Computed values

## tetragonal Ca$_{5}$Mg$_{3}$ (P4/mmm)
r²SCAN results
Re ε$_{r}$ at 633 nm wavelength: -7.5
imaginary dielectric function ε$_{2}$(633 nm): 4.1

## LaMg10Zn2 (Fmmm)
r²SCAN results
mean Bader atomic volume of lanthanum: 29.1 Å³
mean Bader atomic volume of magnesium: 13.9 Å³
mean Bader atomic volume of zinc: 40.5 Å³

## orthorhombic Cs$_{5}$GeP$_{3}$ (Pnma)
r2SCAN+rVV10 results
E$_{hull}$: 0.0 meV/atom
cohesive energy E$_{c}$: 2.60 eV atom⁻¹
crystallographic density D$_{x}$: 4.22 g/cm^3

## Ta3Ru2 (P4/mmm)
r²SCAN results
per-atom electron population of the occupied Ta(5d) states: 3.9
occupied Ta 5d band centre relative to E$_{F}$: -3.12 eV
per-atom electron population of the occupied Ru(4d) states: 7.3
occupied Ru 4d band centre relative to E$_{F}$: -3.62 eV

## orthorhombic Ca$_{3}$Pt$_{2}$Ga$_{2}$ (Pbcm)
r²SCAN results
electronic density of states at the Fermi level N(E$_{F}$): 0.37 per eV per atom

## orthorhombic Sc$_{12}$MgCo$_{5}$ (Immm)
r²SCAN results
magnetization M: 0.00 Bohr magnetons per atom

## Cs2Ag2SrBr6 (C2/m)
r2SCAN+rVV10 results
ΔE$_{f}$: -1.52 eV atom⁻¹

## orthorhombic Ca$_{2}$Mg (Cmcm)
r²SCAN results
avg. Bader charge (Mg): -1.59 e

## monoclinic Yb$_{2}$SnNbO$_{6}$ (C2/m)
HSE06 results
highest Yb on-site moment magnitude within atom-centered spheres: 0.74 Bohr magnetons

## orthorhombic Cu$_{4}$Au$_{3}$Zn (Immm)
r²SCAN results
mean Bader atomic volume of copper: 11.4 Å³
mean Bader atomic volume of gold: 18.6 Å³
mean Bader atomic volume of zinc: 11.1 Å³

## cubic ordered Cu$_{2}$In$_{0.5}$Al$_{0.5}$ (F-43m)
r²SCAN results
volume-normalised absorption cross-section of a small spherical particle in water over 400–700 nm: 12 μm²/μm³
volume-normalised absorption cross-section of a small spherical particle in water over 700–1350 nm: 3.2 μm²/μm³

## orthorhombic La$_{3}$AgO (Cmcm)
r2SCAN+rVV10 results
per-atom electron population of the occupied O(2p) states: 4.7
occupied O 2p band centre relative to E$_{F}$: -5.02 eV

## monoclinic Ba$_{3}$Pb(SO$_{4}$)$_{4}$ (Pm)
r²SCAN results
per-atom electron population of the occupied S(3p) states: 1.2
normalized first moment of the occupied S 3p projected density of states about the VBM: -5.77 eV
per-atom electron population of the occupied O(2p) states: 4.9
normalized first moment of the occupied O 2p projected density of states about the VBM: -2.55 eV

## orthorhombic La$_{2}$AuSn$_{3}$ (Fmmm)
r²SCAN results
volume-normalised absorption cross-section of a small spherical particle in water over 400–700 nm: 16 μm²/μm³
volume-normalised absorption cross-section of a small spherical particle in water over 700–1350 nm: 4.8 μm²/μm³

## tetragonal CuRh$_{2}$O$_{4}$ (I4$_{1}$/amd)
r²SCAN results
reflectivity at 450 nm: 30 %
reflectivity at 550 nm: 29 %
reflectivity at 633 nm: 30 %
reflectivity at 650 nm: 30 %

## monoclinic La$_{5}$AcN$_{6}$ (C2/m)
HSE06 results
computed E$_{g}$: 0.72 eV

## PbIn2ThTe4 (P2/m)
r2SCAN+rVV10 results
EFG tensor eigenvalue V$_{zz}$ for Pb: 8.81 ×10²¹ V/m²
EFG asymmetry (Pb): 0.17
EFG tensor eigenvalue V$_{zz}$ for Th: -10.3 ×10²¹ V/m²
EFG asymmetry (Th): 0.51
size of the Th NMR quadrupolar coupling C$_{Q}$: 778 MHz
highest nuclear quadrupole resonance frequency of thorium: 223 MHz

## orthorhombic V$_{2}$Fe$_{3}$Zn$_{2}$ (Cmmm)
r²SCAN results
mean Bader atomic volume of vanadium: 10.3 Å³
mean Bader atomic volume of iron: 13.9 Å³
mean Bader atomic volume of zinc: 15.1 Å³

## trigonal La$_{3}$Al$_{4}$Si$_{6}$ (P-3m1)
r²SCAN results
remark: metallic, and in good metals electrons carry most of the heat
B/G: 1.83
v$_{l}$: 5.77 km s⁻¹
transverse sound velocity: 3.25 km s⁻¹
v$_{m}$: 3.61 km s⁻¹
Debye characteristic temperature: 385 K
lower limit of lattice thermal conductivity: 0.88 W/m·K

## monoclinic Pb$_{3}$(SeO$_{3}$)$_{2}$I$_{2}$ (C2/c)
r²SCAN results
nearest-neighbour Se–O distance: 1.68 Å
nearest-neighbour Pb–O distance: 2.51 Å
nearest-neighbour Pb–I distance: 3.22 Å

## tetragonal Mg$_{4}$ZnGa$_{3}$ (P4/mmm)
r²SCAN results
V/N: 18.2 Å³ per atom

## monoclinic Ba$_{3}$SrIn (C2/m)
r²SCAN results
electron population outside the atomic regions per formula unit: 0.02

## orthorhombic Rb$_{3}$AlAs$_{2}$ (Ibam)
r2SCAN+rVV10 results
per-atom electron population of the occupied Rb(4p) states: 6.0
normalized first moment of the occupied Rb 4p projected density of states about the VBM: -12.31 eV
per-atom electron population of the occupied Al(3p) states: 1.9
per-atom electron population of the occupied As(4s) states: 1.6
normalized first moment of the occupied As 4s projected density of states about the VBM: -9.66 eV
per-atom electron population of the occupied As(4p) states: 4.4

## La2Au3Zn4Al (P-4m2)
r²SCAN results
width of the hyperbolic frequency range: 0.00 eV
absorptive part ε$_{2}$ of the interband dielectric function averaged from 800 to 2500 nm: 38